## In3 O7 V1 (Cmcm)
HSE06 hybrid DFT results
calculated minimum direct band gap: 2.80 eV